Simulation summary

Calculations on a Fe_Ga center in gallium antimonide (net charge: -1, number of unpaired electrons: 4) with r²SCAN yield a distance between Fe and its 4 nearest Sb neighbours of 2.60 Å and a Fe–Sb stretching force constant for the 4 nearest Sb neighbors of 5.1 eV/Å².